Calculated properties

DFT-r2SCAN predicts that Sr2(Se2O5)(SeO3) in P-1, #2 has an ion-clamped dielectric constant of 2.99, an ionic dielectric constant of 5.14, an index of refraction (n) of 1.73, a n_max − n_min of 0.165, an optical reflectivity at photon energies below Eg of 0.071 and an electronic polarizability of 21.0 Å³ per formula unit. DFT-HSE06 predicts that YBiCu2O2S2 in P4mm, #99 has an ion-clamped dielectric constant of 7.45, an index of refraction (n) of 2.73, a n_max − n_min of 0.139, an optical reflectivity at photon energies below Eg of 0.215 and an electronic polarizability of 20.3 Å³ per formula unit. DFT-r2SCAN gives LaSeF in P-6m2, #187 an ion-clamped dielectric constant of 5.81, an ionic dielectric constant of 11.4, an index of refraction (n) of 2.41, a n_max − n_min of 0.098, an optical reflectivity at photon energies below Eg of 0.171 and an electronic polarizability of 9.44 Å³ per formula unit. DFT-r2SCAN gives Sr2ScF7 in P21/c, #14 an ion-clamped dielectric constant of 2.36, an ionic dielectric constant of 6.27, an index of refraction (n) of 1.54, a n_max − n_min of 0.008, an optical reflectivity at photon energies below Eg of 0.045 and an electronic polarizability of 10.1 Å³ per formula unit. DFT-HSE06 gives Ba4ZrN4 in P-1 an ion-clamped dielectric constant of 6.10, an index of refraction (n) of 2.47, a n_max − n_min of 0.129, an optical reflectivity at photon energies below Eg of 0.179 and an electronic polarizability of 30.5 Å³ per formula unit. DFT-HSE06 gives Ba2RhOF6 in Cc, #9 an ion-clamped dielectric constant of 7.99, an index of refraction (n) of 2.83, a n_max − n_min of 2.706, an optical reflectivity at photon energies below Eg of 0.228 and an electronic polarizability of 25.7 Å³ per formula unit. DFT-HSE06 gives SrY2PdO5 in P4/mbm an ion-clamped dielectric constant of 4.47, an index of refraction (n) of 2.11, a n_max − n_min of 0.098, an optical reflectivity at photon energies below Eg of 0.128 and an electronic polarizability of 15.5 Å³ per formula unit. DFT-HSE06 gives CrF3 in R-3c, #167 an ion-clamped dielectric constant of 2.58, an index of refraction (n) of 1.61, a n_max − n_min of 0.027, an optical reflectivity at photon energies below Eg of 0.054 and an electronic polarizability of 3.82 Å³ per formula unit. In experiments on it, the refractive index is 1.568 (at 589 nm, middle principal value). DFT-r2SCAN gives hilgardite-1A (Ca2B5O9Cl·H2O) an ion-clamped dielectric constant of 2.74, an ionic dielectric constant of 5.54, an index of refraction (n) of 1.66, a n_max − n_min of 0.048, an optical reflectivity at photon energies below Eg of 0.061 and an electronic polarizability of 18.0 Å³ per formula unit. Experiment gives it a refractive index of 1.636 (parahilgardite, at 589 nm, single listed value). DFT-r2SCAN gives MgCdS2 in P-4m2, #115 an ion-clamped dielectric constant of 4.52, an ionic dielectric constant of 2.98, an index of refraction (n) of 2.13, a n_max − n_min of 0.009, an optical reflectivity at photon energies below Eg of 0.130 and an electronic polarizability of 12.4 Å³ per formula unit. DFT-r2SCAN predicts that KGaAs2O7 in P-1, #2 (remark: has imaginary modes) has an ion-clamped dielectric constant of 2.92, an index of refraction (n) of 1.71, a n_max − n_min of 0.043, an optical reflectivity at photon energies below Eg of 0.069, an electronic polarizability of 14.2 Å³ per formula unit and a highest polar LO phonon frequency of 975 cm⁻¹. DFT-r2SCAN predicts that YCuSeS in P3m1, #156 has an ion-clamped dielectric constant of 8.09, an ionic dielectric constant of 6.41, an index of refraction (n) of 2.84, a n_max − n_min of 0.061, an optical reflectivity at photon energies below Eg of 0.230 and an electronic polarizability of 14.6 Å³ per formula unit. DFT-HSE06 predicts that TaVO4 in Cmmm, #65 has an ion-clamped dielectric constant of 5.09, an index of refraction (n) of 2.26, a n_max − n_min of 0.303, an optical reflectivity at photon energies below Eg of 0.149 and an electronic polarizability of 9.19 Å³ per formula unit. DFT-HSE06 predicts that Mg2SeS in I-42d has an ion-clamped dielectric constant of 3.98, an index of refraction (n) of 2.00, a n_max − n_min of 0.001, an optical reflectivity at photon energies below Eg of 0.111 and an electronic polarizability of 11.6 Å³ per formula unit. r²SCAN and PBEsol+U gives AuCrSe2 in R-3m, #166 an ion-clamped dielectric constant of 11.8, an ionic dielectric constant of 0.98, an index of refraction (n) of 3.44, a n_max − n_min of 0.235, an optical reflectivity at photon energies below Eg of 0.302 and an electronic polarizability of 16.8 Å³ per formula unit. r²SCAN and r²SCAN+rVV10 predicts that Ba3SnS5 in I4/mcm (remark: has imaginary modes) has an ion-clamped dielectric constant of 5.14, an index of refraction (n) of 2.27, a n_max − n_min of 0.048, an optical reflectivity at photon energies below Eg of 0.151, an electronic polarizability of 35.2 Å³ per formula unit and a highest polar LO phonon frequency of 423 cm⁻¹.